Within PBE0-D3(BJ) on r²SCAN+rVV10 geometries, the reaction Ga-O + CH3OH → Ga-OCH3 + H-O of one molecule with one Ga-O bond in vitreous InGaZnO4 (at one 1.84 Å bond picked for a low product, with the attacked Ga bonded to 4 O, and the leaving O to 2 Ga and 1 Zn at angles of 111° and 123° to the bond) (remark: barely checked against measurements; a learned potential made the glass; other bonds change too; probably about 0.2 eV too low, to judge by coupled cluster on molecules; the search is unsure in glasses with a metal) is found to have a transition state energy ETS (referenced to the free gas and pristine glass) of 1.34 eV.